cubic Laves phase CaNi2 by r2SCAN, for the best-conducting or the mean polarisation (remark: above a zero of ε1 at 0.73 eV that is too damped to count) → ħω_p of the lowest plasmon (most conductive polarisation or polarisation average) 9.24 eV